First-principles data

With DFT-HSE06, we obtain for Cu2SiSe3 (space group Imm2) (at 2 GPa) (remark: doubtful) a calculated VBM–CBM gap of 0.64 eV.

Calculations on Zr5TaAu2 (space group P-4m2) with DFT-HSE06 yield a calculated VBM–CBM gap of 0.00 eV.

With LC-ωPBE, we obtain for ThNa2As2 (space group P-3m1, no. 164) a calculated VBM–CBM gap of 6.02 eV.

Calculations on V2W4CN (space group P-3m1, no. 164) (in the unit cell of Ti4V2CN) with DFT-HSE06 yield a calculated VBM–CBM gap of 0.00 eV.

Calculations on CaGeTe2 (space group Pm, no. 6) with SCAN+rVV10 yield a calculated VBM–CBM gap of 1.01 eV.

With HSEsol, we obtain for GaCo2Ge (space group Fm-3m, no. 225) (under biaxial strain of +3% in the (001) plane) a calculated VBM–CBM gap of 0.00 eV.

With DFT-HSE06, we obtain for GaLiTe2 (space group P3m1, no. 156) a calculated VBM–CBM gap of 0.32 eV. In the lab, GaLiTe2 (chalcopyrite, I-42d) shows a band gap of 2.31 eV.

Calculations on LaSrMg4 (space group F-43m) with mBEEF yield a calculated VBM–CBM gap of 0.00 eV.